First-principles data

Task: estimate the WC result for a Bi dopant on a Sb site (BiSb) (site 1 of 2) in ordered AlAs<sub>0.6</sub>Sb<sub>0.4</sub> (Cm, no. 8) (1 in 6).
Answer: calculated largest energy gap near the Fermi level 0.913 eV and calculated E<sub>gap</sub> (HOMO-LUMO) 0.913 eV

Task: estimate the r2SCAN+rVV10 result for a N dopant on an O site (NO) in HgRb<sub>2</sub>O<sub>2</sub> (I4/mmm, no. 139) (1 in 18).
Answer: calculated largest energy gap near the Fermi level 1.497 eV and calculated E<sub>gap</sub> (HOMO-LUMO) 0.000 eV

Q: What does HISS+SOC give for a S dopant on an O site (SO) (site 2 of 3) in Bi<sub>2</sub>Ge<sub>2</sub>O<sub>7</sub> (C2/m, no. 12) (1 in 21)?
A: The calculated largest energy gap near the Fermi level is 3.462 eV and the calculated E<sub>gap</sub> (HOMO-LUMO) is 3.462 eV.

Q: What does DD-RSH-CAM give for Sn<sub>2</sub>Ge<sub>5</sub>Se<sub>2</sub>Te<sub>5</sub> (Cm, no. 8)?
A: The calculated largest energy gap near the Fermi level is 0.578 eV and the calculated E<sub>gap</sub> (HOMO-LUMO) is 0.578 eV.